compound; space group; theory; result
MnAgLi₂Br₆; No. 1; r2SCAN+U+rVV10; volume per atom 24.2 Å^3/atom
PtZrGe; No. 62; r2SCAN meta-GGA; "reflectance at 450 nm 49 %; reflectance at 550 nm 49 %; reflectance at 633 nm 54 %; reflectance at 650 nm 54 %"